Computed values

crystal	case	functional	remark	result
reaction CH3C(CH3)CHC(CH3)CH3* → Hdmpd* + H* on Ru(10-15)	Hdmpd: 2,4-dimethyl-1,3-pentadiene	r²SCAN+rVV10//rev-vdW-DF2	not checked against measurements	reaction energy (each species adsorbed separately) -0.77 eV
bare Co(0001)	reaction [C4H9S]* + MoO2Cl2 → Cl* + [C4H9S]MoO2Cl at a full inhibitor layer of butanethiol (bound by BuSH → C4H9S* + ½ H2; 6.1 per nm²), 1.47 nm² cell	r²SCAN+rVV10	not checked against measurements; the separated products may be too high	reaction energy (from the separated reactants to the separated products) 1.29 eV
splitting of cyclo[CH(SiI3)CHCHCHCH] into cyclo[CH(SiI2)CHCHCHCH] and atomic iodine on silicon-terminated tetragonal MoSi2(112) (all species adsorbed)	-	r²SCAN+rVV10//rev-vdW-DF2	not checked against measurements; the surface itself rearranges	reaction energy (each species adsorbed separately) -1.44 eV
hydroxylated monoclinic ZrO2(-111), with 4.5 bridging OH per nm²	reaction MoCp2H2 → MoH(C5H5)2* + H* (MoCp2H2 = bis(cyclopentadienyl)dihydridomolybdenum), 1.33 nm² cell	rev-vdW-DF2//r²SCAN+rVV10	not checked against measurements	reaction energy (from the separated reactants to the adsorbed products, with the surface annealed) 0.07 eV
reaction H2O* + F* → HF* + OH* on the Rh(111) surface	-	RPBE//rev-vdW-DF2	not checked against measurements	reaction energy (each species adsorbed separately) 0.10 eV
SiOCH model surface of methylated a-SiO2 (2.8 Si-CH3/nm², 1.4 OH/nm²)	reaction O-H* + Ru(cymene)(chd) → O-Ru(cymene)(chd·H)* (Ru(cymene)(chd) = (1,3-cyclohexadiene)(p-cymene)ruthenium), simulation cell cross-section 1.45 nm²	HSE06-D3(BJ)//r²SCAN+rVV10	not checked against measurements; one patch of a glass that a learned potential made; the slab may have a lower form	reaction energy (from the separated reactants to the adsorbed products) -0.65 eV
the reaction Al(CH3)2ClF* → Al(CH3)2Cl* + F* on Al-terminated γ-TiAl(110)	-	rev-vdW-DF2	this method puts whole depositions too far uphill	reaction energy (each species adsorbed separately) 0.38 eV
the reaction SiI3N(C(CH3)(NCH3))(CH3)* → Me-amd* + SiI3* on Ru/Si-terminated CsCl-type RuSi(110)	Me-amd: N,N'-dimethylacetamidinate	r²SCAN+rVV10//rev-vdW-DF2	not checked against measurements; a lower, chelated state may have been missed	reaction energy (each species adsorbed separately) -1.98 eV
decomposition of surface-bound CO to surface-bound carbon and oxygen atoms on aluminum/iridium-terminated IrAl(110)	-	rev-vdW-DF2	not checked against measurements	reaction energy (each species adsorbed separately) 1.50 eV
amorphous HfO2 with 6.7 OH per 100 Å² of surface	reaction [C4H9S]* + Hf(NMe2)4 → NMe2* + [C4H9S]Hf(NMe2)3 (Hf(NMe2)4 = tetrakis(dimethylamido)hafnium) at a full inhibitor layer of butanethiol (bound by BuSH + OH* → C4H9S* + H2O; 3.3 per nm²), less one molecule per cell,, simulation cell cross-section 1.19 nm²	HSE06-D3(BJ)//r²SCAN+rVV10	not checked against measurements; in the adsorbed product the ligand only bridges to the surface; one patch of a glass that a learned potential made	reaction energy (from the separated reactants to the adsorbed products) -1.25 eV
the reaction TaNI2* → TaI2* + N* on N-terminated ε-TaN(10-11)	-	rev-vdW-DF2	this method puts whole depositions too far uphill	reaction energy (each species adsorbed separately) 0.96 eV
Ge-monolayer-covered Si(001)-(2×1), H-terminated except at the reaction site	reaction C2H5* → H* + C2H4(g) (β-hydride elimination; the group's β H atom goes to the Ge atom that bore the alkyl) at the two atoms of one dimer (Ge-C2H5 and Ge-H), periodic surface cell, 2.36 nm²	r²SCAN+rVV10	not checked against measurements	reaction energy (to the separated products) 1.54 eV